Simulation summary

We ran mBEEF on tetragonal InTa3 (space group P4/mmm, tetragonal) (+1.2% biaxial strain in the (100) plane) and found that its density of states within about 0.2 eV of the Fermi level is 0.525 states/eV per atom, its mean Fermi velocity is 3.673 10⁵ m/s, its energy relative to the unstrained cell is 3.479 meV/atom and its mean in-plane stress, positive in tension is 2.683 GPa.
We ran HISS on trigonal As2Ga3N2Sb (space group P3m1, trigonal) (remark: doubtful: this method may have relaxed the cell to another structure than the given one) and found that its density of states within about 0.2 eV of the Fermi level is 0.158 states/eV per atom.